Computed values

According to r2SCAN+SOC, the C1 Hf2 In2 Ti4 (1 0 1) surface (I4/mmm, tetragonal) (19.6 Å film) (remark: doubtful: it includes the strain energy of another functional's geometry) has a surface energy per unit area of 1.72 J m-2.
According to r²SCAN, the Hg3 S1 Te2 (1 0 0) surface (Cmc2<sub>1</sub>, orthorhombic) (13.4 Å film) has a surface energy per unit area of 0.12 J m-2.
At the HSE level, the Ag2 In4 La1 Pd1 (10-10) surface (R-3m, rhombohedral) (6.7 Å film) (remark: doubtful: it includes the strain energy of another functional's geometry) shows a surface energy per unit area of 0.86 J m-2.
At the GGA-PBEsol level, the Cu1 S3 Sc1 Sn1 (1 1 0) surface (Cmc2<sub>1</sub>, orthorhombic) (3.6 Å film) shows a surface energy per unit area of 0.53 J m-2.
At the HISS level, the I1 N1 Zn2 (1 0 0) surface (Pnma, orthorhombic) (9.5 Å film) (remark: doubtful: it includes the strain energy of another functional's geometry) shows a surface energy per unit area of 0.59 J m-2.
At the r²SCAN level, the (311) surface of RhSn2 (Fm-3m) (11.4 Å film) shows a surface energy per unit area of 1.09 J m-2.
According to r²SCAN, the F6 Ga1 In1 Mn1 (11-20) surface (P312, trigonal) (10.9 Å film) has a surface energy per unit area of 0.39 J m-2.
According to PET-OMat-S (machine-learned potential), the Cr1 N6 Ti5 (0 1 0) surface (C2/m, monoclinic) (4.4 Å film) (remark: not the ground state) has a surface energy per unit area of 2.68 J m-2.
According to r²SCAN, the Cl4 Cs2 O2 Ru1 (1 0 0) surface (I4/mmm, tetragonal) (14.5 Å film) has a surface energy per unit area of 0.10 J m-2.
According to rev-vdW-DF2, the Al1 Ga2 La1 Pt1 (1 0 0) surface (Imm2, orthorhombic) (17.0 Å film) (remark: doubtful: it includes the strain energy of another functional's geometry) has a surface energy per unit area of 1.39 J m-2.
According to HSE, the Ir1 Rh2 (0 0 1) surface (I4<sub>1</sub>/amd, tetragonal) (17.1 Å film) (remark: doubtful: it includes the strain energy of another functional's geometry) has a surface energy per unit area of 3.13 J m-2.
According to r²SCAN, the C2 Cu1 N1 Zr4 (11-20) surface (R-3m, rhombohedral) (4.9 Å film) has a surface energy per unit area of 2.56 J m-2.
According to GGA-PBEsol, the Ir1 Sc1 Sn1 (10-10) surface (P-62m, hexagonal) (19.5 Å film) has a surface energy per unit area of 1.67 J m-2.
According to r²SCAN, the Sn1 Zr2 (0 0 1) surface (Pnma, orthorhombic) (13.7 Å film) has a surface energy per unit area of 1.76 J m-2.
At the r²SCAN level, the As1 B4 N1 P2 (0 1 0) surface (Cm, monoclinic) (7.6 Å film) shows a surface energy per unit area of 0.28 J m-2.
At the EAM (force field) level, the (110) surface of ZrNi5Al4 (P4/mmm) (4.1 Å film) shows a surface energy per unit area of 1.34 J m-2.